Simulation summary

Task: estimate the r²SCAN with HSE06 band edges result for Y_Li in F5KLiY in P21/c.
Answer: number of unpaired electrons in the +2 charge state 0.00, number of unpaired electrons in the +1 charge state 1, number of unpaired electrons in the 0 charge state 0.00, number of unpaired electrons in the -1 charge state 1 and number of unpaired electrons in the -2 charge state 0.00

Q: What does r²SCAN+rVV10 with HSE06 band edges give for v_Ti in Hf2S6Ti in C2/m?
A: The number of unpaired electrons in the +4 charge state is 0.00, the number of unpaired electrons in the +3 charge state is 1, the number of unpaired electrons in the +2 charge state is 0.00, the number of unpaired electrons in the 0 charge state is 0.00 and the number of unpaired electrons in the -2 charge state is 0.00.

Task: estimate the r²SCAN with HSE06 band edges result for Cl_O in MgO3Se in Pnma (site 8d at 0.18 0.08 0.36).
Answer: number of unpaired electrons in the +1 charge state 0.00, number of unpaired electrons in the 0 charge state 1 and number of unpaired electrons in the -1 charge state 0.00

Task: estimate the r²SCAN with HSE06 band edges result for v_S in PSY in Pnma (site 4c at 0.49 0.25 0.69) (remark: further charges may be stable).
Answer: number of unpaired electrons in the +2 charge state 0.00 and number of unpaired electrons in the +1 charge state 1

Q: What does r²SCAN with HSE06 band edges give for S_O in orthorhombic As2O5 (site 4a at 0.21 0.22 0.25)?
A: The number of unpaired electrons in the +1 charge state is 1 and the number of unpaired electrons in the 0 charge state is 0.00.

Q: What does r²SCAN+rVV10 with HSE06 band edges give for Te_V in O8ScTe2V in P21/c?
A: The number of unpaired electrons in the +1 charge state is 0.00, the number of unpaired electrons in the -1 charge state is 0.00 and the number of unpaired electrons in the -2 charge state is 1.

Task: estimate the r²SCAN+rVV10 with HSE06 band edges result for N_O in IOTm in P4/nmm (remark: further charges may be stable).
Answer: number of unpaired electrons in the 0 charge state 1 and number of unpaired electrons in the -1 charge state 0.00

Task: estimate the r²SCAN with HSE06 band edges result for v_Ca in CaHNaO4Si in P21.
Answer: number of unpaired electrons in the +1 charge state 1, number of unpaired electrons in the 0 charge state 0.00, number of unpaired electrons in the -1 charge state 1 and number of unpaired electrons in the -2 charge state 0.00

Task: estimate the r²SCAN+rVV10 with HSE06 band edges result for Cd_Te in ordered Mg0.5Cd0.5Te in P3m1 (site 1a at 0 0 0.63).
Answer: number of unpaired electrons in the +2 charge state 0.00, number of unpaired electrons in the +1 charge state 1, number of unpaired electrons in the 0 charge state 0.00 and number of unpaired electrons in the -1 charge state 1

Q: What does r²SCAN+rVV10 with HSE06 band edges give for Se on In's site in BaIn2Se4 in Fddd (site 32h at 0.09 0.3 0.25) (remark: further charges may be stable)?
A: The number of unpaired electrons in the +3 charge state is 0.00, the number of unpaired electrons in the +2 charge state is 1, the number of unpaired electrons in the +1 charge state is 0.00, the number of unpaired electrons in the 0 charge state is 1, the number of unpaired electrons in the -1 charge state is 0.00 and the number of unpaired electrons in the -3 charge state is 0.00.

Task: estimate the r²SCAN+rVV10 with HSE06 band edges result for Au vacancy in KAuSe in Cmcm.
Answer: number of unpaired electrons in the +1 charge state 0.00, number of unpaired electrons in the 0 charge state 1 and number of unpaired electrons in the -1 charge state 0.00

Q: What does r²SCAN with HSE06 band edges give for Sr_i in Ga6O14Sr5 in P21/c (remark: further charges may be stable)?
A: The number of unpaired electrons in the +2 charge state is 0.00 and the number of unpaired electrons in the +1 charge state is 1.